Computed values

1. pair of neutral Mn and Tl atoms in vacuum, lowest-energy spin-unrestricted solution found: scalar-relativistic r2SCAN expectation value of S² (0.3 Å apart) 2.00, expectation value of S² (0.35 Å apart) 0.00, expectation value of S² (0.4 Å apart) 0.00, expectation value of S² (0.45 Å apart) 0.00, expectation value of S² (0.5 Å apart) 0.46, expectation value of S² (0.6 Å apart) 0.00
2. pair of neutral Li and Ta atoms in vacuum, lowest-energy spin-unrestricted solution found: scalar-relativistic r2SCAN expectation value of S² (0.4 Å apart) 2.29, expectation value of S² (0.45 Å apart) 0.00, expectation value of S² (0.5 Å apart) 0.00, expectation value of S² (0.6 Å apart) 0.00, expectation value of S² (0.7 Å apart) 0.00, expectation value of S² (0.8 Å apart) 0.00
3. pair of neutral Se and Kr atoms in vacuum, lowest-energy spin-unrestricted solution found: scalar-relativistic r2SCAN expectation value of S² (2.2 Å apart) 0.00, expectation value of S² (2.4 Å apart) 0.00, expectation value of S² (2.6 Å apart) 2.01, expectation value of S² (2.8 Å apart) 2.01, expectation value of S² (3 Å apart) 2.01, expectation value of S² (3.25 Å apart) 2.01
4. an isolated pair of neutral Ar atoms, lowest electronic state found, spin-unrestricted: scalar-relativistic r2SCAN expectation value of S² (1 Å apart) 2.00, expectation value of S² (1.1 Å apart) 0.35, expectation value of S² (1.2 Å apart) 0.00, expectation value of S² (1.3 Å apart) 2.00, expectation value of S² (1.4 Å apart) 2.00, expectation value of S² (1.5 Å apart) 0.00
5. pair of neutral Mg and Ca atoms in vacuum, lowest-energy spin-unrestricted solution found: scalar-relativistic r2SCAN expectation value of S² (1.5 Å apart) 2.04, expectation value of S² (1.6 Å apart) 2.05, expectation value of S² (1.8 Å apart) 2.06, expectation value of S² (2 Å apart) 2.08, expectation value of S² (2.2 Å apart) 1.07, expectation value of S² (2.4 Å apart) 2.03
6. an isolated pair of neutral He and S atoms, lowest electronic state found, spin-unrestricted: scalar-relativistic r2SCAN expectation value of S² (0.05 Å apart) 0.00, expectation value of S² (0.07 Å apart) 0.00, expectation value of S² (0.1 Å apart) 0.00, expectation value of S² (0.125 Å apart) 0.00, expectation value of S² (0.15 Å apart) 0.00, expectation value of S² (0.2 Å apart) 0.00
7. pair of neutral N and Ir atoms in vacuum, lowest-energy spin-unrestricted solution found: scalar-relativistic r2SCAN expectation value of S² (0.2 Å apart) 2.02, expectation value of S² (0.25 Å apart) 2.02, expectation value of S² (0.3 Å apart) 2.02, expectation value of S² (0.35 Å apart) 2.03, expectation value of S² (0.4 Å apart) 2.03, expectation value of S² (0.45 Å apart) 2.03
8. pair of neutral Ar and La atoms in vacuum, lowest-energy spin-unrestricted solution found: scalar-relativistic r2SCAN expectation value of S² (3.25 Å apart) 3.75, expectation value of S² (3.5 Å apart) 3.75
9. pair of neutral Tc and Tl atoms in vacuum, lowest-energy spin-unrestricted solution found: scalar-relativistic r2SCAN expectation value of S² (1.5 Å apart) 2.10, expectation value of S² (1.6 Å apart) 2.06, expectation value of S² (1.8 Å apart) 6.14, expectation value of S² (2 Å apart) 6.16, expectation value of S² (2.2 Å apart) 6.23, expectation value of S² (2.4 Å apart) 6.33
10. pair of neutral Mg atoms in vacuum, lowest-energy spin-unrestricted solution found: scalar-relativistic r2SCAN expectation value of S² (1.4 Å apart) 2.02, expectation value of S² (1.5 Å apart) 2.02, expectation value of S² (1.6 Å apart) 2.02, expectation value of S² (1.8 Å apart) 2.02, expectation value of S² (2 Å apart) 2.03, expectation value of S² (2.2 Å apart) 0.00
11. pair of neutral Ar and Bi atoms in vacuum, lowest-energy spin-unrestricted solution found: scalar-relativistic r2SCAN expectation value of S² (1.3 Å apart) 0.76, expectation value of S² (1.4 Å apart) 0.76, expectation value of S² (1.5 Å apart) 0.76, expectation value of S² (1.6 Å apart) 0.76, expectation value of S² (1.8 Å apart) 0.75, expectation value of S² (2 Å apart) 0.75
12. an isolated pair of neutral Rh and Au atoms, lowest electronic state found, spin-unrestricted: scalar-relativistic r2SCAN expectation value of S² (0.4 Å apart) 6.01, expectation value of S² (0.45 Å apart) 2.96, expectation value of S² (0.5 Å apart) 0.05, expectation value of S² (0.6 Å apart) 0.35, expectation value of S² (0.7 Å apart) 0.00, expectation value of S² (0.8 Å apart) 2.01
13. an isolated pair of neutral Be and Os atoms, lowest electronic state found, spin-unrestricted: scalar-relativistic r2SCAN expectation value of S² (0.15 Å apart) 0.00, expectation value of S² (0.2 Å apart) 0.00, expectation value of S² (0.25 Å apart) 0.00, expectation value of S² (0.3 Å apart) 0.00, expectation value of S² (0.35 Å apart) 0.00, expectation value of S² (0.4 Å apart) 0.00
14. an isolated pair of neutral Sc and Pd atoms, lowest electronic state found, spin-unrestricted: scalar-relativistic r2SCAN expectation value of S² (1.2 Å apart) 0.77, expectation value of S² (1.3 Å apart) 0.77, expectation value of S² (1.4 Å apart) 0.76, expectation value of S² (1.5 Å apart) 0.76, expectation value of S² (1.6 Å apart) 0.76, expectation value of S² (1.8 Å apart) 0.77
15. pair of neutral He and Mo atoms in vacuum, lowest-energy spin-unrestricted solution found: scalar-relativistic r2SCAN expectation value of S² (2.2 Å apart) 12, expectation value of S² (2.4 Å apart) 12, expectation value of S² (2.6 Å apart) 12, expectation value of S² (2.8 Å apart) 12, expectation value of S² (3 Å apart) 12
16. pair of neutral B and Ir atoms in vacuum, lowest-energy spin-unrestricted solution found: scalar-relativistic r2SCAN expectation value of S² (1.1 Å apart) 0.00, expectation value of S² (1.2 Å apart) 0.00, expectation value of S² (1.3 Å apart) 0.00, expectation value of S² (1.4 Å apart) 0.00, expectation value of S² (1.5 Å apart) 2.02
17. an isolated pair of neutral Se and Tl atoms, lowest electronic state found, spin-unrestricted: scalar-relativistic r2SCAN expectation value of S² (1.4 Å apart) 0.75, expectation value of S² (1.5 Å apart) 0.75, expectation value of S² (1.6 Å apart) 0.76, expectation value of S² (1.8 Å apart) 0.76, expectation value of S² (2 Å apart) 0.76, expectation value of S² (2.2 Å apart) 0.76
18. pair of neutral Ag and Cd atoms in vacuum, lowest-energy spin-unrestricted solution found: scalar-relativistic r2SCAN expectation value of S² (1.4 Å apart) 0.76, expectation value of S² (1.5 Å apart) 0.76, expectation value of S² (1.6 Å apart) 0.76, expectation value of S² (1.8 Å apart) 0.76, expectation value of S² (2 Å apart) 0.76, expectation value of S² (2.2 Å apart) 0.76
19. an isolated pair of neutral Ti atoms, lowest electronic state found, spin-unrestricted: scalar-relativistic r2SCAN expectation value of S² (1.1 Å apart) 1.00, expectation value of S² (1.2 Å apart) 1.00, expectation value of S² (1.3 Å apart) 1.00, expectation value of S² (1.4 Å apart) 1.00, expectation value of S² (1.5 Å apart) 1.00, expectation value of S² (1.6 Å apart) 2.01
20. an isolated pair of neutral Al and In atoms, lowest electronic state found, spin-unrestricted: scalar-relativistic r2SCAN expectation value of S² (1.8 Å apart) 2.03, expectation value of S² (2 Å apart) 2.03, expectation value of S² (2.2 Å apart) 2.02, expectation value of S² (2.4 Å apart) 2.01
21. pair of neutral Fe and Y atoms in vacuum, lowest-energy spin-unrestricted solution found: scalar-relativistic r2SCAN expectation value of S² (1.2 Å apart) 0.75, expectation value of S² (1.3 Å apart) 0.75, expectation value of S² (1.4 Å apart) 0.75, expectation value of S² (1.5 Å apart) 0.75, expectation value of S² (1.6 Å apart) 0.76, expectation value of S² (1.8 Å apart) 1.12
22. pair of neutral Mn and Cs atoms in vacuum, lowest-energy spin-unrestricted solution found: scalar-relativistic r2SCAN expectation value of S² (1.3 Å apart) 2.01, expectation value of S² (1.4 Å apart) 2.01, expectation value of S² (1.5 Å apart) 1.00, expectation value of S² (1.6 Å apart) 1.00, expectation value of S² (1.8 Å apart) 2.34, expectation value of S² (2 Å apart) 6.13
23. pair of neutral Zn and Cd atoms in vacuum, lowest-energy spin-unrestricted solution found: scalar-relativistic r2SCAN expectation value of S² (2.4 Å apart) 0.00, expectation value of S² (2.6 Å apart) 0.00, expectation value of S² (2.8 Å apart) 0.00, expectation value of S² (3 Å apart) 0.00
24. pair of neutral Co and Ru atoms in vacuum, lowest-energy spin-unrestricted solution found: scalar-relativistic r2SCAN expectation value of S² (1.3 Å apart) 0.89, expectation value of S² (1.4 Å apart) 0.81, expectation value of S² (1.5 Å apart) 3.78, expectation value of S² (1.6 Å apart) 3.77, expectation value of S² (1.8 Å apart) 8.80, expectation value of S² (2 Å apart) 8.81